Calculated properties

crystal; space group; case; theory; DOS near E_F (about ±0.2 eV) [states/eV per atom]
Ti2RuRh; Fm-3m; (110)-oriented surface, d_slab = 4.3 Å; DFT (r2SCAN); 0.790